Calculations on Ge substituting for Si in Fe5B2Si (space group Fmmm) (1 in 4) with PBEsol yield a substitution energy of 1.0 eV. Calculations on a substitutional lead impurity at the indium site in Pt7In (space group No. 225) (on 1 of 4 sublattice sites) with rev-vdW-DF2 (remark: doubtful: it includes the strain energy of another functional's geometry) yield a substitution energy of 1.2 eV. With PET-MAD-S 1.6 (machine-learned potential), we obtain for a substitutional aluminum impurity at the boron site (site 1 of 3) in yttrium tetraboride (space group No. 127) (on 1 of 32 sublattice sites) a substitution energy of 4.8 eV. With r2SCAN, we obtain for Mn substituting for Mo in TaMo2 (space group I4/mmm) (1 in 18) (remark: doubtful) a substitution energy of 0.9 eV. Calculations on a substitutional mercury impurity at the indium site (site 3 of 3) in YIn6GaN8 (space group No. 111) (on 1 of 12 sublattice sites) with PET-OMat-S (machine-learned potential) yield a substitution energy of 2.8 eV. Calculations on a substitutional germanium impurity at the aluminum site (site 2 of 2) in ordered Ga0.4Al0.6P (space group No. 5) (on 1 of 9 sublattice sites) with mBEEF (remark: doubtful: it includes the strain energy of another functional's geometry) yield a substitution energy of 2.7 eV. Calculations on Ag substituting for Hf in HfCoSi (space group Pnma) (1 in 8) with r2SCAN yield a substitution energy of 2.9 eV. With HSE06, we obtain for a substitutional molybdenum impurity at the gallium site in chalcopyrite copper gallium telluride (space group No. 122) (on 1 of 10 sublattice sites) a substitution energy of 2.7 eV. Calculations on Zr substituting for Y (site 1 of 3) in Y7Rh3 (space group P63mc) (1 in 28) with MS-PBEl (remark: doubtful: it includes the strain energy of another functional's geometry) yield a substitution energy of 0.3 eV. Calculations on a substitutional indium impurity at the aluminum site (site 2 of 3) in TaIr4Al5 (space group No. 123) (on 1 of 20 sublattice sites) with PBEsol yield a substitution energy of 1.6 eV. With HSE06, we obtain for a substitutional chlorine impurity at the fluorine site (site 2 of 6) in Ba2TiOF6 (space group No. 9) (on 1 of 24 sublattice sites) (remark: doubtful: it includes the strain energy of another functional's geometry) a substitution energy of 2.8 eV. Calculations on a substitutional lead impurity at the aluminum site in BaMgPdAl (space group No. 160) (on 1 of 8 sublattice sites) with MS-PBEl (remark: doubtful: it includes the strain energy of another functional's geometry) yield a substitution energy of -0.1 eV. Calculations on a substitutional chlorine impurity at the sulfur site (4-fold site) in NaAsS2 (space group No. 9) (on 1 of 16 sublattice sites) with PBEsol yield a substitution energy of 0.0 eV. Calculations on a substitutional lithium impurity at the gold site in Sc5Co2Au (space group No. 69) (on 1 of 4 sublattice sites) with PET-OMat-S (machine-learned potential) yield a substitution energy of 2.5 eV. Calculations on Cd substituting for Al (next to 4 Pt) in Pt2CuAl3 (space group P-4m2) (1 in 12) with PBEsol yield a substitution energy of 1.3 eV. With LDA, we obtain for a substitutional phosphorus impurity at the nitrogen site (next to 1 Ge, 1 Hf and 2 Si) in HfGe3Si2N8 (space group No. 12) (on 1 of 16 sublattice sites) (remark: doubtful: it includes the strain energy of another functional's geometry) a substitution energy of 3.8 eV. Calculations on Al substituting for B in W2FeB2 (space group P4/mbm) (1 in 12) with r2SCAN yield a substitution energy of 3.0 eV. Calculations on a substitutional cadmium impurity at the lithium site in RbLiZnO2 (space group No. 119) (on 1 of 5 sublattice sites) with vdW-DF2 (remark: doubtful: it includes the strain energy of another functional's geometry) yield a substitution energy of 4.2 eV. Calculations on Al substituting for B (next to 3 N) in B5N4As (space group Imm2) (1 in 25) with PBEsol yield a substitution energy of 1.4 eV. With PBEsol, we obtain for a substitutional nitrogen impurity at the carbon site (5-fold site) in ordered Cs0.5Na0.5C (space group No. 57) (on 1 of 16 sublattice sites) (remark: doubtful: the cell isn't fully relaxed) a substitution energy of -0.9 eV. With SOGGA11, we obtain for Pb substituting for Sb in Au7AgIn2Sb2 (space group I4/mmm) (1 in 4) a substitution energy of 0.1 eV. With r2SCAN, we obtain for I substituting for S (site 4 of 10) in Hf2Zr2NbS10 (space group P3m1) (1 in 30) (remark: doubtful: it includes the strain energy of another functional's geometry) a substitution energy of 0.8 eV. Calculations on As substituting for Te in Cd3HgSe2Te2 (space group Cmm2) (1 in 8) with PBEsol+D3 (remark: doubtful: it includes the strain energy of another functional's geometry) yield a substitution energy of 1.1 eV. Calculations on a substitutional antimony impurity at the selenium site (next to 3 Cd and 1 Hg) in Cd4Hg3S5Se2 (space group No. 8) (on 1 of 6 sublattice sites) with r2SCAN yield a substitution energy of 2.2 eV. Calculations on a substitutional niobium impurity at the hafnium site in hafnium tritelluride (space group No. 11) (on 1 of 8 sublattice sites) with r2SCAN (remark: doubtful: it includes the strain energy of another functional's geometry) yield a substitution energy of 1.1 eV. Calculations on a substitutional selenium impurity at the tellurium site (site 1 of 6) in In3SbTe6 (space group No. 11) (on 1 of 24 sublattice sites) with r2SCAN+D4 yield a substitution energy of -0.4 eV. With TM, we obtain for a substitutional bismuth impurity at the magnesium site in Mg2Sc3MnS8 (space group No. 166) (on 1 of 4 sublattice sites) (remark: doubtful: it includes the strain energy of another functional's geometry) a substitution energy of 2.8 eV. Calculations on Bi substituting for Ta in ZrTi2TaN4 (space group P2/m) (1 in 4) with optB88-vdW (remark: doubtful: it includes the strain energy of another functional's geometry) yield a substitution energy of 7.0 eV. With r2SCAN, we obtain for a substitutional palladium impurity at the indium site in cadmium indate (space group No. 141) (on 1 of 8 sublattice sites) (remark: doubtful) a substitution energy of 4.0 eV. With r2SCAN+SOC, we obtain for a substitutional lanthanum impurity at the yttrium site in tetragonal yttrium dicarbide (on 1 of 8 sublattice sites) a substitution energy of 0.4 eV. Calculations on a substitutional potassium impurity at the strontium site (3-fold site) in Sr2Ag (space group No. 12) (on 1 of 24 sublattice sites) with r2SCAN+SOC (remark: doubtful: it includes the strain energy of another functional's geometry) yield a substitution energy of 0.6 eV. With r2SCAN+rVV10+SOC, we obtain for a substitutional silicon impurity at the gallium site in In2GaSe3 (space group No. 12) (on 1 of 6 sublattice sites) (remark: doubtful: it includes the strain energy of another functional's geometry) a substitution energy of 1.8 eV.